First-principles data

- Cu2 Mg1 Sr1 (P6_3/mmc), neutral Cu-on-Mg antisite (Cu_Mg), 32-atom cell: PBEsol electronic density of states near the Fermi level (within about 0.4 eV) 0.460 states/eV per atom
- double perovskite Sr2CuWO6 (100) surface, 8.0 Å film: HSE06 (remark: doubtful) calculated bandgap 0.76 eV
- La3GeSe2 (C2/m), Sb substituting for Ge, 1 in 5: r2SCAN electronic density of states near the Fermi level (within about 0.4 eV) 0.383 states/eV per atom
- Co3 Fe1 Ni2 (P3m1): EAM (force field) bulk modulus 168 GPa
- Se1 Te5 Zn6 (Cm), Hg dopant on a Zn site (Hg_Zn) (site 3 of 6), 1 in 18: PBEsol substitution energy E_sub 0.71 eV
- Ir1 Rh2 (I4_1/amd): optB88-vdW calculated bandgap 0.00 eV
- Au1 Cu4 Sn1 (F-43m), Ga dopant on a Sn site (Ga_Sn), 1 in 4: r2SCAN electronic density of states near the Fermi level (within about 0.4 eV) 0.358 states/eV per atom
- LaTaO4 (P2/c): LAK calculated bandgap 4.63 eV
- Ge5 Si7 (Pm), P dopant on a Si site (P_Si) (site 3 of 7), 1 in 14: HSE06 calculated largest energy gap near the Fermi level 0.641 eV, calculated HOMO-LUMO gap 0.000 eV
- Ru4 Ta3 Ti1 (Im-3m): SevenNet-0 (machine-learned potential) polycrystalline shear modulus in the Voigt-Reuss-Hill approximation 21.80 GPa, VRH Young's modulus 63.49 GPa, max. Γ phonon freq. (computed cell) 130.6 cm^-1, νH 0.456, vL (polycrystal) 4.541 km/s, shear sound speed (polycrystalline) 1.288 km/s
- BaInAuGe2 (I4mm), Ga substituting for Ge, 1 in 10: r2SCAN substitution energy E_sub -0.16 eV
- ordered Si0.5Ge0.5 (100) surface (Pnnm), 11.1 Å film, hydrogen-capped: HSE06 E_vac − E_VBM 5.16 eV
- Mo1 N3 Sr1 (P1), Nb dopant on a Mo site (Nb_Mo) (site 1 of 2), 1 in 6: HSE06 calculated largest energy gap near the Fermi level 1.335 eV, calculated HOMO-LUMO gap 1.335 eV, net spin magnetic moment per cell 1 μB, largest on-site spin moment 0.214 μB
- Au5 Bi4 Cu1, (110)-oriented film, about 12 Å thick, with As for the outermost Bi: r2SCAN electronic density of states near the Fermi level (within about 0.2 eV) 0.481 states/eV per atom
- Ba1 Ga1 Ni1 Pd1 (11-20) surface (R3m), 6.4 Å film: vdW-DF-cx (remark: doubtful: it includes the strain energy of another functional's geometry) specific surface energy 1.08 J/m²
- Ag6 Au7 (10-11) surface (R-3m), 9.3 Å film: r2SCAN specific surface energy 0.86 J/m²
- Ag1 Bi1 In1 (F-43m), neutral Bi vacancy (V_Bi), 24-atom cell, from the pure elements: r2SCAN formation energy 0.46 eV
- Li3RuO4 (P2/c), Cl substituting for O (next to 5 Li and 1 Ru), 1 in 16: r2SCAN+D3(BJ) calculated largest energy gap near the Fermi level 0.643 eV, calculated HOMO-LUMO gap 0.643 eV
- InAl2N3 (Cc): r2SCAN a-axis length 5.590 angstrom, cell length b 9.730 angstrom, lattice parameter c 5.554 angstrom
- L12 Pt3Ag, Zr dopant on a Pt site (Zr_Pt), 1 in 24: r2SCAN electronic density of states near the Fermi level (within about 0.4 eV) 0.729 states/eV per atom
- orthorhombic SiP2 (Pnma), sheet, 3 layers: r2SCAN+rVV10 (remark: doubtful) electron band mass 0.25 mₑ
- Cd3HgS3Se (Cm): r2SCAN a-axis length 15.54 angstrom, cell length b 4.217 angstrom, lattice parameter c 7.290 angstrom
- RhPd3 (Pm-3m): r2SCAN+SOC electronic density of states near the Fermi level (within about 0.4 eV) 1.582 states/eV per atom
- Co1 P1 Ti1 (010) surface (Pnma), 7.0 Å film: r2SCAN+rVV10 E_vac − EF 4.46 eV